amorphous InGaZnO4 of low density (5.24 g/cm³), Zn atom (neighbours O at 1.90, 1.95, 2.03 and 2.30 Å; H at 1.76 Å; nearest metal Ga at 2.90 Å; 1.76 Å from the defect) at interstitial H (charge 0; as H on metal; nearest metals Zn at 1.8 Å, In at 2.7 Å, In at 3.0 Å, Zn at 3.4 Å and Zn at 3.5 Å) / HSE06 on r²SCAN geometries (remark: a learned potential made the glass; the isotropic part lacks core polarization; this form is never the stable one in HSE06) / isotropic HFCC of ⁶⁷Zn -24.4 MHz / ⁶⁷Zn HFC tensor principal value of least magnitude 0.7 MHz / ⁶⁷Zn HFC tensor principal value of intermediate magnitude -31.7 MHz / principal ⁶⁷Zn HFCC (largest in magnitude) -42.1 MHz
amorphous In-Ga-Zn oxide (In:Ga:Zn = 1:3:6), Zn atom (neighbours O at 1.97, 1.99, 2.00 and 2.03 Å; nearest metal Zn at 2.82 Å; 2.4 Å from the defect) at an O vacancy (charge +1; the missing O was bonded to 2 Ga and 1 Zn; nearest metals Ga at 1.1 Å, Ga at 2.1 Å, Zn at 2.4 Å, Zn at 3.1 Å and Zn at 3.6 Å) / LAK on r²SCAN geometries (remark: not checked against measurements; a learned potential made the glass; the isotropic part lacks core polarization; this form is never the stable one in HSE06) / isotropic HFCC of ⁶⁷Zn -7.2 MHz / ⁶⁷Zn HFC tensor principal value of least magnitude -6.9 MHz / ⁶⁷Zn HFC tensor principal value of intermediate magnitude -7.2 MHz / principal ⁶⁷Zn HFCC (largest in magnitude) -7.4 MHz
amorphous indium gallium zinc oxide with an atomic ratio of In:Ga:Zn = 1:3:2, Zn atom (neighbours O at 1.90, 1.96, 1.98 and 2.05 Å; nearest metal Zn at 2.84 Å; 4.66 Å from the defect) at interstitial H (charge 0; as H on metal; nearest metals Zn at 1.6 Å, In at 2.2 Å, Ga at 2.5 Å, Ga at 3.1 Å and Ga at 3.2 Å) / DFT (r2SCAN) (remark: a learned potential made the glass; the structure isn't a minimum in HSE06; the isotropic part lacks core polarization; this form is never the stable one in HSE06) / isotropic HFCC of ⁶⁷Zn -16.1 MHz / ⁶⁷Zn HFC tensor principal value of least magnitude -9.1 MHz / ⁶⁷Zn HFC tensor principal value of intermediate magnitude -14.8 MHz / principal ⁶⁷Zn HFCC (largest in magnitude) -24.5 MHz
amorphous In-Ga-Zn oxide (In:Ga:Zn = 5:1:6), Zn atom (neighbours O at 1.94, 1.94, 2.02 and 2.04 Å; nearest metal Zn at 3.04 Å; 4.36 Å from the defect) at interstitial H (charge 0; as H on metal; nearest metals Zn at 1.7 Å, In at 2.5 Å, Zn at 3.1 Å, In at 3.1 Å and In at 3.3 Å) / DFT (r2SCAN) (remark: a learned potential made the glass; the structure isn't a minimum in HSE06; the isotropic part lacks core polarization; this form is never the stable one in HSE06) / isotropic HFCC of ⁶⁷Zn -3.8 MHz / ⁶⁷Zn HFC tensor principal value of least magnitude -1.8 MHz / ⁶⁷Zn HFC tensor principal value of intermediate magnitude -4.0 MHz / principal ⁶⁷Zn HFCC (largest in magnitude) -5.5 MHz
amorphous indium gallium zinc oxide with an atomic ratio of In:Ga:Zn = 1:1:4, Zn atom (neighbours O at 1.95, 1.96, 1.97 and 2.01 Å; H at 1.77 Å; nearest metal Zn at 2.92 Å; 1.77 Å from the defect) at interstitial H (charge 0; as H on metal; nearest metals Zn at 1.8 Å, Zn at 2.0 Å, In at 2.4 Å, Zn at 2.6 Å and In at 3.0 Å) / LAK on r²SCAN geometries (remark: a learned potential made the glass; the structure isn't a minimum in HSE06; the isotropic part lacks core polarization; this form is never the stable one in HSE06) / isotropic HFCC of ⁶⁷Zn -53.4 MHz / ⁶⁷Zn HFC tensor principal value of least magnitude -35.1 MHz / ⁶⁷Zn HFC tensor principal value of intermediate magnitude -54.9 MHz / principal ⁶⁷Zn HFCC (largest in magnitude) -70.2 MHz
amorphous ternary oxide containing gallium and zinc in a mole ratio of 1 to 2, Zn atom (neighbours O at 1.95, 2.10 and 2.16 Å; nearest metal Ga at 2.85 Å; 3.02 Å from the defect) with the most spin in its sphere at an O vacancy holding one H (charge 0; as H on metal; the missing O was bonded to 1 Ga and 3 Zn; nearest metals Ga at 1.8 Å, Zn at 2.1 Å, Zn at 2.2 Å, Zn at 3.0 Å and Ga at 3.3 Å) / LAK on r²SCAN geometries (remark: not checked against measurements; a learned potential made the glass; the isotropic part lacks core polarization; this form is never the stable one in HSE06) / isotropic HFCC of ⁶⁷Zn 697 MHz / ⁶⁷Zn HFC tensor principal value of least magnitude 685 MHz / ⁶⁷Zn HFC tensor principal value of intermediate magnitude 686 MHz / principal ⁶⁷Zn HFCC (largest in magnitude) 719 MHz
amorphous ternary oxide containing gallium and zinc in a mole ratio of 1 to 5, Zn atom (neighbours O at 1.86, 1.99, 2.05 and 2.11 Å; nearest metal Zn at 2.82 Å; 3.46 Å from the defect) at an O vacancy holding two H (charge +1; as two H on metals; the missing O was bonded to 2 Ga and 1 Zn; nearest metals Ga at 1.7 Å, Zn at 1.8 Å, Ga at 2.9 Å, Zn at 3.5 Å and Zn at 3.5 Å) / DFT (r2SCAN) (remark: a learned potential made the glass; the isotropic part lacks core polarization; this form is never the stable one in HSE06) / isotropic HFCC of ⁶⁷Zn 0.0 MHz / ⁶⁷Zn HFC tensor principal value of least magnitude -0.9 MHz / ⁶⁷Zn HFC tensor principal value of intermediate magnitude -1.2 MHz / principal ⁶⁷Zn HFCC (largest in magnitude) 2.0 MHz
amorphous ternary oxide containing gallium and zinc in a mole ratio of 2 to 1, Zn atom (neighbours O at 1.92, 1.96, 1.97 and 1.99 Å; H at 1.77 Å; nearest metal Ga at 2.91 Å; 1.77 Å from the defect) at an O vacancy holding two H (charge +1; as two H on metals; the missing O was bonded to 2 Ga and 2 Zn; nearest metals Ga at 2.2 Å, Zn at 2.4 Å, Ga at 2.4 Å, Zn at 2.6 Å and Ga at 3.6 Å) / HSE06 on r²SCAN geometries (remark: a learned potential made the glass; the isotropic part lacks core polarization; this form is never the stable one in HSE06) / isotropic HFCC of ⁶⁷Zn -36.6 MHz / ⁶⁷Zn HFC tensor principal value of least magnitude -22.3 MHz / ⁶⁷Zn HFC tensor principal value of intermediate magnitude -36.6 MHz / principal ⁶⁷Zn HFCC (largest in magnitude) -51.0 MHz
amorphous ternary oxide containing gallium and zinc in a mole ratio of 1 to 1, Zn atom (neighbours O at 1.89, 1.90, 1.95 and 2.34 Å; nearest metal Zn at 3.05 Å; 4.89 Å from the defect) at an O vacancy (charge +1; the missing O was bonded to 2 Ga and 2 Zn; nearest metals Zn at 1.9 Å, Ga at 2.0 Å, Ga at 2.5 Å, Zn at 2.6 Å and Zn at 3.1 Å) / DFT (r2SCAN) (remark: not checked against measurements; a learned potential made the glass; the isotropic part lacks core polarization; this form is never the stable one in HSE06) / isotropic HFCC of ⁶⁷Zn 13.2 MHz / ⁶⁷Zn HFC tensor principal value of least magnitude 12.4 MHz / ⁶⁷Zn HFC tensor principal value of intermediate magnitude 12.7 MHz / principal ⁶⁷Zn HFCC (largest in magnitude) 14.4 MHz
amorphous indium gallium zinc oxide with an atomic ratio of In:Ga:Zn = 3:1:2, Zn atom (neighbours O at 1.88, 1.98 and 2.04 Å; nearest metal In at 2.95 Å; 2.06 Å from the defect) at an O vacancy (charge +1; the missing O was bonded to 1 In, 1 Ga and 2 Zn; nearest metals Ga at 2.0 Å, Zn at 2.1 Å, Zn at 2.3 Å, In at 2.6 Å and Ga at 3.3 Å) / HSE06 on r²SCAN geometries (remark: not checked against measurements; a learned potential made the glass; the isotropic part lacks core polarization; this form is never the stable one in HSE06) / isotropic HFCC of ⁶⁷Zn 180 MHz / ⁶⁷Zn HFC tensor principal value of least magnitude 172 MHz / ⁶⁷Zn HFC tensor principal value of intermediate magnitude 174 MHz / principal ⁶⁷Zn HFCC (largest in magnitude) 195 MHz
amorphous indium gallium zinc oxide with an atomic ratio of In:Ga:Zn = 1:1:2, Zn atom (neighbours O at 1.90, 1.92, 2.00 and 2.06 Å; nearest metal Zn at 2.76 Å; 4.83 Å from the defect) at an O vacancy (charge +1; the missing O was bonded to 1 In, 1 Ga and 2 Zn; nearest metals In at 1.8 Å, Zn at 2.4 Å, Zn at 2.4 Å, Ga at 2.7 Å and Zn at 3.4 Å) / LAK on r²SCAN geometries (remark: not checked against measurements; a learned potential made the glass; the isotropic part lacks core polarization; this form is never the stable one in HSE06) / isotropic HFCC of ⁶⁷Zn 6.8 MHz / ⁶⁷Zn HFC tensor principal value of least magnitude 6.1 MHz / ⁶⁷Zn HFC tensor principal value of intermediate magnitude 6.3 MHz / principal ⁶⁷Zn HFCC (largest in magnitude) 8.0 MHz
amorphous ternary oxide containing indium and zinc in a mole ratio of 1 to 3, Zn atom (neighbours O at 1.95, 1.98 and 2.01 Å; nearest metal Zn at 2.88 Å; 1.91 Å from the defect) with the most spin in its sphere at an O vacancy (charge +1; the missing O was bonded to 4 Zn; nearest metals Zn at 1.9 Å, Zn at 2.1 Å, Zn at 2.3 Å, Zn at 2.4 Å and Zn at 3.4 Å) / LAK on r²SCAN geometries (remark: not checked against measurements; a learned potential made the glass; the structure isn't a minimum in HSE06; it may ionize in a larger cell; the isotropic part lacks core polarization; this form is never the stable one in HSE06) / isotropic HFCC of ⁶⁷Zn 270 MHz / ⁶⁷Zn HFC tensor principal value of least magnitude 260 MHz / ⁶⁷Zn HFC tensor principal value of intermediate magnitude 262 MHz / principal ⁶⁷Zn HFCC (largest in magnitude) 287 MHz
amorphous indium gallium zinc oxide with an atomic ratio of In:Ga:Zn = 2:1:2, Zn atom (neighbours O at 1.97, 1.97 and 2.13 Å; nearest metal Ga at 2.84 Å; 1.9 Å from the defect) with the most spin in its sphere at an O vacancy (charge +1; the missing O was bonded to 2 In, 1 Ga and 1 Zn; nearest metals Zn at 1.9 Å, In at 2.2 Å, Ga at 2.4 Å, In at 2.6 Å and Zn at 3.1 Å) / DFT (r2SCAN) (remark: not checked against measurements; a learned potential made the glass; it may ionize in a larger cell; the isotropic part lacks core polarization; this form is never the stable one in HSE06) / isotropic HFCC of ⁶⁷Zn 408 MHz / ⁶⁷Zn HFC tensor principal value of least magnitude 401 MHz / ⁶⁷Zn HFC tensor principal value of intermediate magnitude 402 MHz / principal ⁶⁷Zn HFCC (largest in magnitude) 421 MHz
amorphous In-Zn oxide (In:Zn = 1:2), Zn atom (neighbours O at 1.95, 1.98 and 1.99 Å; nearest metal Zn at 2.65 Å; 2.04 Å from the defect) at an O vacancy holding one H (charge 0; as H on metal; the missing O was bonded to 1 In and 3 Zn; nearest metals Zn at 2.0 Å, Zn at 2.2 Å, Zn at 2.3 Å, In at 2.4 Å and Zn at 2.7 Å) / LAK on r²SCAN geometries (remark: not checked against measurements; a learned potential made the glass; it may ionize in a larger cell; the isotropic part lacks core polarization; this form is never the stable one in HSE06) / isotropic HFCC of ⁶⁷Zn 234 MHz / ⁶⁷Zn HFC tensor principal value of least magnitude 221 MHz / ⁶⁷Zn HFC tensor principal value of intermediate magnitude 224 MHz / principal ⁶⁷Zn HFCC (largest in magnitude) 256 MHz